- HfTi4S3Se7 (space group P3m1): PBE+D3(BJ) electronic density of states near the Fermi level (within about 0.4 eV) 0.276 states/eV per atom
- orthorhombic Pb2ZrTiO6 (PZT 50/50) (space group #38), +1% [100] uniaxial strain: SevenNet-l3i5 (machine-learned potential) mean atomic volume 14.4 Å^3/atom
- AlIn3AsSb3 (space group R3m): LDA mean atomic volume 30.7 Å^3/atom
- cubic Pb2ZrNbO6 (lead zirconium niobium oxide) (space group #225), (001) biaxial strain, ε = +0.8%: PET-MAD-S 1.6 (machine-learned potential) mean atomic volume 14.0 Å^3/atom
- cubic Cu3In intermetallic (space group #221): PBE K0 110 GPa
- hexagonal WMoSe4 (tungsten molybdenum selenide) (space group #187): PET-OMAD-S+D3(BJ) (machine-learned potential) frequency of the lowest Γ-point optical mode (negative values denote imaginary frequencies) 31.77 cm-1
- delafossite AgTaN2 (space group R-3m), +1% biaxial strain in the (0001) plane: mBJ electron effective mass m* 0.47 m₀
- MgCu2ZnO4 (space group Pmmm): MACE-MPA-0 (machine-learned potential) frequency of the lowest Γ-point optical mode (negative values denote imaginary frequencies) -210.3 cm-1
- KNiO2 (space group I-42d): PET-OMat-S (machine-learned potential) mean atomic volume 15.3 Å^3/atom
- monoclinic HfSnS2Se2 (space group #10), (100) biaxial strain, ε = +1.5%: PBE+D3(BJ) computed VBM–CBM gap 0.00 eV
- cubic ZrPtGe (zirconium platinum germanide) (space group #216): GLLB-SC electron effective mass m* 0.90 m₀
- hexagonal SiGe3 (space group #187), +2% [1-100] uniaxial strain: PBEsol mean atomic volume 22.4 Å^3/atom